Relaxed structures from a DFT study of Al on Ga's site at the As core of the 90° Shockley partial in GaAs (F-43m)

They can include metastable forms and reference structures, such as a clean host or a free molecule. Learned potentials proposed many of the starting structures, and made any amorphous part.

The defect in the dipole's cell (AlAs288Ga287), relaxed in r2SCAN:
576
Lattice="19.6274 -19.6999 0.0151 21.968 19.6999 -0.0305 0 0 16.0337" pbc="T T T"
As 20.415 -16.828 0.035
Ga 22.704 -15.989 0.028
As 15.669 -13.547 0.022
As 22.61 -13.534 0.019
Ga 17.985 -12.72 0.022
Ga 24.892 -12.668 0.009
As 10.978 -10.256 0.019
As 17.967 -10.256 0.017
As 24.876 -10.227 0.007
Ga 13.313 -9.431 0.006
Ga 20.286 -9.435 0.014
As 20.334 -6.975 0.014
As 27.212 -6.976 0.003
Ga 15.707 -6.151 0.01
Ga 29.519 -6.183 0.014
Ga 8.606 -6.128 0.019
Ga 22.655 -6.146 0.01
As 8.518 -3.663 0.025
As 15.834 -3.691 0.007
As 22.789 -3.687 0.01
As 29.578 -3.732 0.004
Ga 3.828 -2.869 0.023
Ga 18.197 -2.876 0.013
Ga 25.12 -2.855 0.003
As 18.529 -0.429 0.012
As 38.265 -0.443 -0.009
Ga 20.861 0.418 0.003
As 35.425 2.825 0.015
As 7.617 2.897 -0.007
As 21.131 2.867 0
As 14.343 3.002 -0.002
Ga 30.579 3.632 0.014
Ga 23.464 3.706 -0.007
Ga 37.741 3.689 0.012
Ga 16.633 3.753 0
As 30.59 6.117 -0.004
As 16.704 6.185 0
As 23.576 6.162 -0.004
Ga 19.002 6.989 -0.003
Ga 25.906 6.979 -0.007
Ga 32.931 6.952 -0.011
As 12.13 9.432 -0.007
As 19.029 9.431 -0.004
As 25.948 9.441 -0.005
Ga 14.442 10.195 0.002
Ga 21.326 10.263 -0.006
Ga 28.273 10.263 -0.004
As 14.43 12.622 0.017
As 21.296 12.715 -0.007
As 28.254 12.73 -0.009
Ga 23.596 13.543 -0.008
As 23.496 15.998 -0.009
Ga 18.884 16.794 -0.019
Ga 31.901 -3.038 0.123
As 3.48 -0.414 0.085
Ga 1.125 0.42 0.053
Ga 7.902 0.429 0.078
Ga 13.889 0.618 0.256
As 32.465 -0.653 0.511
Ga 11.622 0.621 1.336
As 34.702 -0.662 1.644
As 12.241 -3.579 1.868
As 10.956 2.939 1.908
As 16.94 -16.874 2.042
Ga 19.239 -16.009 2.042
As 19.144 -13.553 2.027
As 26.037 -13.49 1.998
Ga 14.449 -12.773 2.028
Ga 21.45 -12.717 2.022
As 14.461 -10.282 2.019
As 21.435 -10.261 2.016
As 28.306 -10.237 1.996
Ga 30.611 -9.472 2.01
Ga 9.817 -9.404 2.03
Ga 16.792 -9.45 2.024
Ga 23.739 -9.421 2.016
As 16.845 -6.977 2.027
As 23.787 -6.968 2.014
As 30.611 -7.043 2.018
As 9.833 -6.907 2.02
Ga 19.183 -6.16 2.02
Ga 12.181 -6.069 1.954
Ga 26.096 -6.145 2.009
As 5.037 -3.674 2.033
As 19.319 -3.697 2.025
As 26.215 -3.69 2.011
Ga 35.152 -3.07 1.971
Ga 21.665 -2.86 2.013
Ga 28.532 -2.887 2.024
Ga 14.678 -2.826 1.989
As 21.991 -0.412 1.998
As 28.845 -0.434 2
Ga 17.481 0.422 2.029
Ga 24.365 0.424 1.963
As 4.231 2.879 2.013
As 17.705 2.873 2.004
As 24.62 2.876 1.984
Ga 34.088 3.569 2.01
Ga 20.015 3.7 2.004
Ga 26.986 3.68 1.98
Ga 6.481 3.772 1.972
Ga 13.203 3.827 1.979
As 27.075 6.149 1.988
As 34.078 6.07 1.99
As 13.263 6.243 2.005
As 20.124 6.153 2.002
Ga 8.695 7.032 1.957
Ga 15.574 6.983 2.007
Ga 22.434 6.986 2.001
Ga 29.421 6.962 2.004
As 15.585 9.413 2.011
As 22.475 9.442 2
As 29.456 9.445 1.998
Ga 17.88 10.231 2
Ga 24.79 10.269 1.999
As 17.85 12.671 1.993
As 24.77 12.729 1.998
Ga 20.13 13.523 1.995
Ga 27.086 13.562 2.001
As 20.026 15.97 1.994
Ga 22.3 16.811 1.991
As 21.965 19.261 2.005
Ga 32.924 -6.342 2.06
As 32.919 -3.936 2.112
Ga 7.355 -2.806 2.069
As 15.178 -0.406 2.068
Ga 4.647 0.434 2.076
Ga 39.226 0.357 2.094
As 31.65 2.811 2.064
As 7.037 -0.349 2.209
Ga 31.136 0.396 2.253
As 11.754 -0.367 3.67
Ga 11.177 -2.768 3.924
Ga 9.849 3.818 3.94
As 20.428 -16.834 4.032
Ga 22.712 -15.983 4.028
As 15.606 -13.646 4.027
As 22.613 -13.532 4.022
Ga 17.935 -12.776 4.026
Ga 24.904 -12.693 4.015
As 10.975 -10.276 4.03
As 17.946 -10.301 4.021
As 24.883 -10.242 4.015
Ga 20.269 -9.46 4.019
Ga 13.297 -9.411 4.013
Ga 27.182 -9.416 4.005
As 20.329 -6.996 4.017
As 27.216 -6.97 4.012
As 13.326 -6.915 3.992
Ga 22.648 -6.152 4.015
Ga 29.524 -6.177 4.022
Ga 15.681 -6.126 4.026
Ga 8.677 -6.021 4.03
As 36.294 -3.791 4.006
As 15.779 -3.654 4.036
As 22.786 -3.695 4.013
As 29.609 -3.727 4.03
As 8.703 -3.508 4.036
Ga 3.798 -2.885 4.025
Ga 18.163 -2.86 4.021
Ga 25.111 -2.857 4.014
As 37.923 -0.464 3.986
As 3.46 -0.428 4.028
As 25.409 -0.407 4.003
Al 34.673 0.274 3.977
Ga 1.125 0.409 4.015
Ga 20.857 0.419 4.017
Ga 27.744 0.436 4.008
As 35.225 2.71 4.009
As 14.282 2.882 3.966
As 21.141 2.868 4.003
As 28.102 2.875 4.014
As 7.566 2.998 3.997
Ga 37.638 3.556 4.003
Ga 16.581 3.692 4.005
Ga 23.476 3.703 3.996
As 16.68 6.142 4.012
As 30.562 6.139 4.029
As 9.839 6.245 3.951
As 23.589 6.164 3.998
Ga 32.92 6.924 4.01
Ga 12.133 7.03 4.006
Ga 18.983 6.962 4.006
Ga 25.92 6.988 3.996
As 19.016 9.41 4.004
As 12.131 9.453 4.006
As 25.968 9.458 3.998
Ga 14.449 10.191 4.025
Ga 21.315 10.249 4.004
Ga 28.299 10.297 4.003
As 14.44 12.609 4.045
As 21.282 12.701 4.001
As 28.31 12.782 3.999
Ga 16.707 13.476 3.998
Ga 23.582 13.528 3.999
As 23.473 15.981 3.995
Ga 18.9 16.869 3.993
Ga 31.914 -2.936 4.099
As 18.501 -0.413 4.068
Ga 14.056 0.416 4.062
Ga 30.491 3.669 4.064
As 32.251 -0.493 4.205
Ga 8.058 0.615 4.271
Ga 10.322 0.615 5.356
Ga 39.222 0.345 5.894
As 10.938 2.937 5.92
As 16.926 -16.885 6.026
Ga 19.228 -16.018 6.022
As 19.138 -13.559 6.027
As 26.037 -13.49 6.03
Ga 14.439 -12.782 6.024
Ga 21.446 -12.723 6.024
As 14.457 -10.291 6.011
As 21.431 -10.265 6.023
As 28.311 -10.24 6.004
Ga 16.788 -9.461 6.02
Ga 30.612 -9.457 6.02
Ga 9.814 -9.409 6.032
Ga 23.735 -9.422 6.014
As 16.845 -6.991 6.015
As 23.781 -6.969 6.018
As 30.619 -7.03 6.025
As 9.831 -6.913 6.032
Ga 19.18 -6.169 6.016
Ga 12.176 -6.071 6.014
Ga 26.092 -6.143 6.015
As 5.015 -3.7 6.02
As 19.313 -3.709 6.013
As 26.208 -3.691 6.019
As 12.231 -3.576 6.009
Ga 35.191 -3.024 6.048
Ga 21.653 -2.871 6.011
Ga 28.522 -2.867 6.025
Ga 7.323 -2.829 6.02
As 21.958 -0.422 6.013
As 28.833 -0.423 6.021
Ga 4.489 0.435 6.048
Ga 24.28 0.437 5.996
As 4.226 2.888 6.017
As 17.689 2.862 6.013
As 24.594 2.883 6.011
Ga 34.069 3.545 6.032
Ga 13.23 3.733 5.977
Ga 20.01 3.686 6.006
Ga 26.947 3.711 6.017
Ga 6.489 3.772 6.025
As 20.121 6.143 6.009
As 34.073 6.054 6.022
As 13.253 6.176 5.995
As 27.059 6.171 6.013
Ga 8.701 7.024 5.97
Ga 15.556 6.966 6.017
Ga 22.435 6.974 6.005
Ga 29.405 6.977 6.034
As 15.579 9.402 6.031
As 22.473 9.431 6.005
As 29.449 9.454 6.017
Ga 17.876 10.224 6.009
Ga 24.788 10.255 6.004
As 17.848 12.665 6.006
As 24.762 12.715 6.001
Ga 20.127 13.523 6.005
Ga 27.076 13.541 5.998
As 20.028 15.97 5.994
Ga 22.302 16.816 5.999
As 21.986 19.27 5.986
Ga 32.922 -6.284 6.053
As 32.931 -3.871 6.092
Ga 14.642 -2.798 6.062
As 6.784 -0.408 6.104
Ga 17.326 0.42 6.073
As 31.636 2.799 6.082
As 34.876 -0.643 6.206
As 14.928 -0.344 6.2
Ga 31.202 0.353 6.215
As 10.191 -0.396 7.675
Ga 10.834 -2.794 7.924
Ga 9.864 3.79 7.937
As 20.416 -16.832 8.029
Ga 22.703 -15.991 8.032
As 15.655 -13.562 8.03
As 22.61 -13.536 8.028
Ga 17.973 -12.729 8.031
Ga 24.891 -12.67 8.021
As 10.97 -10.274 8.04
As 17.958 -10.266 8.029
As 24.875 -10.229 8.02
Ga 13.303 -9.444 8.017
Ga 20.278 -9.441 8.026
Ga 27.179 -9.423 8.008
As 13.353 -6.961 7.996
As 20.323 -6.982 8.026
As 27.206 -6.981 8.016
Ga 15.701 -6.158 8.022
Ga 22.642 -6.152 8.021
Ga 29.513 -6.195 8.025
Ga 8.605 -6.128 8.037
As 29.581 -3.754 8.024
As 8.517 -3.663 8.04
As 15.828 -3.696 8.02
As 22.763 -3.696 8.021
Ga 3.827 -2.871 8.035
Ga 18.189 -2.881 8.024
Ga 25.083 -2.858 8.011
As 38.29 -0.455 8.005
As 18.517 -0.434 8.023
As 25.35 -0.407 8.009
Ga 1.127 0.415 8.033
Ga 20.843 0.419 8.009
Ga 27.675 0.43 7.967
As 35.401 2.781 8.006
As 7.619 2.896 8.007
As 21.128 2.866 8.017
As 28.085 2.866 8.025
As 14.346 3.001 8.015
Ga 23.46 3.705 8.019
Ga 37.71 3.674 7.996
Ga 16.637 3.75 8.016
As 30.559 6.121 8.047
As 9.834 6.221 7.968
As 16.708 6.182 8.02
As 23.576 6.161 8.017
Ga 32.91 6.928 8.021
Ga 12.134 6.999 7.995
Ga 19.005 6.988 8.013
Ga 25.905 6.982 8.023
As 12.133 9.428 7.998
As 19.029 9.431 8.015
As 25.946 9.442 8.017
Ga 14.434 10.218 8.032
Ga 21.328 10.259 8.011
Ga 28.273 10.259 8.025
As 21.295 12.711 8.007
As 28.254 12.727 8.012
Ga 16.712 13.445 8.024
Ga 23.595 13.539 8.007
As 23.497 15.994 8.001
Ga 18.886 16.785 8.011
As 36.282 -3.833 8.058
Ga 31.881 -2.981 8.102
As 3.482 -0.416 8.089
Ga 7.9 0.428 8.091
Ga 35.978 0.356 8.08
Ga 30.484 3.64 8.079
As 14.416 12.652 8.059
As 32.304 -0.589 8.226
Ga 13.892 0.618 8.272
Ga 11.624 0.621 9.35
As 12.241 -3.58 9.884
As 28.743 -0.461 9.948
As 34.727 -0.533 9.916
As 10.957 2.939 9.924
As 16.965 -16.834 10.03
Ga 19.263 -15.993 10.035
As 19.157 -13.539 10.033
As 26.038 -13.493 10.011
Ga 14.453 -12.768 10.036
Ga 21.459 -12.713 10.03
As 14.461 -10.279 10.03
As 21.434 -10.259 10.028
As 28.311 -10.24 10.008
Ga 30.624 -9.482 10.015
Ga 9.815 -9.405 10.047
Ga 16.793 -9.448 10.036
Ga 23.736 -9.427 10.028
As 30.626 -7.058 10.015
As 16.84 -6.976 10.041
As 23.772 -6.977 10.025
As 9.832 -6.908 10.036
Ga 19.178 -6.162 10.034
Ga 26.08 -6.163 10.017
Ga 12.18 -6.071 9.968
As 5.039 -3.671 10.047
As 19.304 -3.701 10.041
As 26.174 -3.712 10.012
Ga 21.643 -2.865 10.028
Ga 28.481 -2.913 10.012
Ga 35.153 -2.925 10.025
Ga 14.678 -2.828 10.005
As 21.915 -0.413 10.035
Ga 17.482 0.418 10.048
Ga 24.249 0.436 10.014
Ga 39.336 0.418 10.015
As 4.227 2.879 10.023
As 17.705 2.868 10.023
As 24.596 2.88 10.028
Ga 34.144 3.533 10.014
Ga 20.013 3.696 10.024
Ga 26.964 3.694 10.041
Ga 6.478 3.771 9.985
Ga 13.204 3.829 9.995
As 34.088 6.048 10.012
As 20.124 6.149 10.019
As 13.262 6.245 10.02
As 27.064 6.159 10.032
Ga 8.697 7.03 9.969
Ga 15.573 6.986 10.023
Ga 22.434 6.984 10.021
As 15.585 9.419 10.03
As 22.476 9.441 10.018
As 29.455 9.437 10.033
Ga 17.884 10.226 10.026
Ga 24.789 10.271 10.02
As 17.858 12.664 10.03
As 24.771 12.732 10.015
Ga 20.138 13.516 10.015
Ga 27.087 13.565 10.019
As 20.043 15.966 10.013
Ga 22.316 16.807 10.007
As 22.026 19.266 10.015
Ga 32.908 -6.235 10.089
Ga 7.355 -2.804 10.084
As 15.178 -0.407 10.086
Ga 4.647 0.436 10.084
As 31.691 2.745 10.073
Ga 29.417 6.95 10.059
As 32.891 -3.802 10.15
As 7.036 -0.347 10.224
Ga 31.084 0.317 10.174
As 11.752 -0.366 11.686
Ga 11.178 -2.768 11.941
Ga 27.674 0.395 11.941
Ga 35.848 0.393 11.882
As 20.426 -16.823 12.045
Ga 22.713 -15.985 12.043
As 15.674 -13.548 12.038
As 22.608 -13.537 12.037
Ga 17.99 -12.722 12.038
Ga 24.898 -12.71 12.03
As 10.979 -10.275 12.043
As 17.97 -10.262 12.036
As 24.864 -10.266 12.029
Ga 27.161 -9.463 12.017
Ga 13.302 -9.406 12.027
Ga 20.287 -9.44 12.034
As 20.332 -6.983 12.033
As 27.168 -7.032 12.021
As 13.327 -6.912 12.007
Ga 29.479 -6.314 12.016
Ga 22.647 -6.151 12.029
Ga 15.683 -6.124 12.043
Ga 8.678 -6.018 12.046
As 29.482 -3.904 11.997
As 36.27 -3.766 12.028
As 22.769 -3.696 12.028
Ga 3.807 -2.88 12.043
Ga 18.161 -2.861 12.044
Ga 25.088 -2.868 12.017
As 3.476 -0.423 12.049
As 25.354 -0.417 12.009
As 38.21 -0.432 11.991
Ga 1.152 0.429 12.036
As 28.139 2.829 12.034
As 35.43 2.835 12.011
As 14.279 2.883 11.984
As 21.131 2.869 12.031
As 7.562 3.001 12.013
Ga 16.579 3.687 12.022
Ga 23.462 3.71 12.028
Ga 37.747 3.692 12.003
Ga 9.847 3.82 11.955
As 16.679 6.137 12.025
As 9.839 6.247 11.968
As 23.583 6.169 12.025
Ga 32.933 6.925 12.018
Ga 12.134 7.033 12.023
Ga 18.984 6.954 12.024
Ga 25.912 7 12.026
As 19.022 9.401 12.023
As 12.131 9.457 12.023
As 25.966 9.467 12.022
Ga 14.444 10.214 12.033
Ga 21.318 10.246 12.022
Ga 28.298 10.305 12.025
As 14.434 12.641 12.048
As 21.291 12.7 12.019
As 28.31 12.789 12.017
Ga 16.708 13.491 12.023
Ga 23.589 13.53 12.017
As 23.484 15.985 12.014
Ga 18.889 16.813 12.007
As 15.778 -3.653 12.055
As 8.703 -3.504 12.052
As 18.487 -0.414 12.101
Ga 14.055 0.416 12.08
Ga 20.835 0.42 12.064
Ga 30.58 3.568 12.092
As 30.591 6.073 12.064
Ga 31.706 -3.028 12.165
Ga 8.054 0.618 12.288
As 31.205 -0.623 12.61
Ga 10.318 0.616 13.372
As 28.939 -0.601 13.775
As 34.885 -0.467 13.908
As 10.935 2.938 13.937
As 19.154 -13.54 14.048
As 26.035 -13.492 14.049
Ga 14.501 -12.718 14.043
Ga 21.458 -12.718 14.045
As 21.432 -10.262 14.042
As 14.484 -10.245 14.03
As 28.31 -10.244 14.023
Ga 30.614 -9.463 14.045
Ga 9.817 -9.405 14.044
Ga 16.813 -9.433 14.04
Ga 23.733 -9.432 14.033
As 16.858 -6.97 14.035
As 23.768 -6.983 14.035
As 30.617 -7.036 14.045
As 9.832 -6.91 14.047
Ga 19.193 -6.156 14.038
Ga 26.077 -6.183 14.029
Ga 12.179 -6.07 14.031
As 5.016 -3.694 14.04
As 19.324 -3.699 14.036
As 26.159 -3.736 14.026
As 12.232 -3.575 14.027
Ga 28.468 -3 13.987
Ga 21.665 -2.865 14.038
Ga 35.12 -2.934 14.011
Ga 7.326 -2.826 14.039
As 21.981 -0.417 14.046
Ga 24.313 0.435 14.031
Ga 39.315 0.423 14.006
As 4.219 2.891 14.039
As 17.682 2.862 14.033
As 24.608 2.883 14.026
Ga 13.226 3.735 13.995
Ga 20.002 3.686 14.03
Ga 26.97 3.696 14.007
Ga 34.242 3.672 14.039
Ga 6.485 3.771 14.045
As 20.118 6.141 14.029
As 34.148 6.141 14.024
As 13.25 6.179 14.014
As 27.069 6.16 14.024
Ga 8.7 7.021 13.99
Ga 15.555 6.964 14.026
Ga 22.428 6.978 14.026
Ga 29.417 6.966 14.034
As 15.58 9.4 14.031
As 22.473 9.435 14.026
As 29.455 9.447 14.026
Ga 17.878 10.218 14.02
Ga 24.785 10.263 14.024
As 17.86 12.659 14.011
As 24.763 12.721 14.021
Ga 20.137 13.523 14.02
Ga 27.077 13.548 14.016
As 20.041 15.977 14.012
Ga 22.317 16.819 14.018
As 22.031 19.281 14.015
As 16.957 -16.829 14.054
Ga 19.261 -15.996 14.054
Ga 32.922 -6.281 14.067
As 32.9 -3.855 14.101
Ga 14.642 -2.798 14.082
As 6.785 -0.406 14.126
Ga 4.49 0.44 14.077
Ga 17.319 0.42 14.102
As 31.911 2.801 14.11
As 14.923 -0.344 14.221
Ga 32.619 0.407 14.304
As 10.192 -0.395 15.692
Ga 10.835 -2.794 15.942
Ga 27.939 0.423 15.946
Ga 35.971 0.399 15.889
Ga 27.181 -9.42 16.028
As 13.358 -6.952 16.016
As 36.274 -3.811 15.989
As 25.529 -0.414 15.97
As 28.174 2.869 15.986
Ga 9.863 3.79 15.956
As 9.832 6.221 15.989
Ga 12.131 7.002 16.017
Ga 16.714 13.453 16.008
